formula  symmetry  method  result
SrIrZnGa₂  P4/mmm  r²SCAN  Im ε_inter at ħω = 0.5 eV 3.9; Im ε_inter at ħω = 0.75 eV 4.7; Im ε_inter at ħω = 1 eV 6.1; Im ε_inter at ħω = 1.25 eV 7.0; Im ε_inter at ħω = 1.5 eV 8.2; Im ε_inter at ħω = 2 eV 10
Fe3Al  Pm-3n  r²SCAN  Im ε_inter at ħω = 3 eV 11; Im ε_inter at ħω = 5 eV 6.1
Nb₄SnSiC₂  P6̄m2  r²SCAN  Im ε_inter at ħω = 3 eV 17; Im ε_inter at ħω = 5 eV 13
HfPdGa2  Cmcm  r²SCAN  Im ε_inter at ħω = 3 eV 15; Im ε_inter at ħω = 5 eV 13
YbTe  Fm3̄m  r2SCAN+rVV10  Im ε_inter at ħω = 3 eV 2.6; Im ε_inter at ħω = 5 eV 9.0
Er₂Al₃Si₂  C2/m  r²SCAN  Im ε_inter at ħω = 3 eV 21; Im ε_inter at ħω = 5 eV 8.9
ScPdAuIn  F4̄3m  r²SCAN  Im ε_inter at ħω = 3 eV 12; Im ε_inter at ħω = 5 eV 9.1
Ti₃RhN  Pm3̄m  r²SCAN  Im ε_inter at ħω = 0.5 eV 40; Im ε_inter at ħω = 0.75 eV 31; Im ε_inter at ħω = 1 eV 23; Im ε_inter at ħω = 1.25 eV 22; Im ε_inter at ħω = 1.5 eV 20; Im ε_inter at ħω = 2 eV 23
Rh₂Pt₂Zn  C2/m  r²SCAN  Im ε_inter at ħω = 0.5 eV 103; Im ε_inter at ħω = 0.75 eV 87; Im ε_inter at ħω = 1 eV 74; Im ε_inter at ħω = 1.25 eV 71; Im ε_inter at ħω = 1.5 eV 65; Im ε_inter at ħω = 2 eV 37
La3Cu4Zn4  Immm  r²SCAN  Im ε_inter at ħω = 0.5 eV 136; Im ε_inter at ħω = 0.75 eV 65; Im ε_inter at ħω = 1 eV 43; Im ε_inter at ħω = 1.25 eV 35; Im ε_inter at ħω = 1.5 eV 24; Im ε_inter at ħω = 2 eV 15
Mn3Co  P4/mmm  r²SCAN  Im ε_inter at ħω = 0.5 eV 30; Im ε_inter at ħω = 0.75 eV 16; Im ε_inter at ħω = 1 eV 24; Im ε_inter at ħω = 1.25 eV 26; Im ε_inter at ħω = 1.5 eV 22; Im ε_inter at ħω = 2 eV 26
LaIrPtAl₅  Imm2  r²SCAN  Im ε_inter at ħω = 0.5 eV 36; Im ε_inter at ħω = 0.75 eV 35; Im ε_inter at ħω = 1 eV 34; Im ε_inter at ħω = 1.25 eV 28; Im ε_inter at ħω = 1.5 eV 24; Im ε_inter at ħω = 2 eV 18
Ba₃Pt₂Au  Cmmm  r²SCAN  Im ε_inter at ħω = 3 eV 13; Im ε_inter at ħω = 5 eV 6.3
Ru4InSn6  I-42m  r²SCAN  Im ε_inter at ħω = 3 eV 19; Im ε_inter at ħω = 5 eV 13
TbPdSb  P6₃/mmc  r²SCAN  Im ε_inter at ħω = 0.5 eV 3.7; Im ε_inter at ħω = 0.75 eV 1.9; Im ε_inter at ħω = 1 eV 16; Im ε_inter at ħω = 1.25 eV 36; Im ε_inter at ħω = 1.5 eV 21; Im ε_inter at ħω = 2 eV 20
PrAuSn  P6₃/mmc  r²SCAN  Im ε_inter at ħω = 3 eV 12; Im ε_inter at ħω = 5 eV 9.2
MgPdAu₆  P6̄m2  r²SCAN  Im ε_inter at ħω = 3 eV 8.2; Im ε_inter at ħω = 5 eV 4.7
La₅YS₆  C2/m  r²SCAN  Im ε_inter at ħω = 3 eV 1.9; Im ε_inter at ħω = 5 eV 3.9
Ca₂Ir₂Al  Immm  r²SCAN  Im ε_inter at ħω = 0.5 eV 29; Im ε_inter at ħω = 0.75 eV 21; Im ε_inter at ħω = 1 eV 16; Im ε_inter at ħω = 1.25 eV 20; Im ε_inter at ħω = 1.5 eV 12; Im ε_inter at ħω = 2 eV 14
Sc₄Au₃Sn  R3̄m  r²SCAN  Im ε_inter at ħω = 3 eV 13; Im ε_inter at ħω = 5 eV 9.7
AuZr2S4  Fd-3m  r²SCAN  Im ε_inter at ħω = 0.5 eV 3.4; Im ε_inter at ħω = 0.75 eV 1.9; Im ε_inter at ħω = 1 eV 1.7; Im ε_inter at ħω = 1.25 eV 2.6; Im ε_inter at ħω = 1.5 eV 3.3; Im ε_inter at ħω = 2 eV 8.3
Y₄BiAs₃  P6₃/mmc  r2SCAN+rVV10  Im ε_inter at ħω = 0.5 eV 12; Im ε_inter at ħω = 0.75 eV 10; Im ε_inter at ħω = 1 eV 9.5; Im ε_inter at ħω = 1.25 eV 9.3; Im ε_inter at ħω = 1.5 eV 9.8; Im ε_inter at ħω = 2 eV 10
La₂CuN₂F₂  I4/mmm  r²SCAN  Im ε_inter at ħω = 3 eV 1.5; Im ε_inter at ħω = 5 eV 2.9
Ti₂AgAl  P4/mmm  r²SCAN  Im ε_inter at ħω = 0.5 eV 49; Im ε_inter at ħω = 0.75 eV 35; Im ε_inter at ħω = 1 eV 26; Im ε_inter at ħω = 1.25 eV 20; Im ε_inter at ħω = 1.5 eV 17; Im ε_inter at ħω = 2 eV 16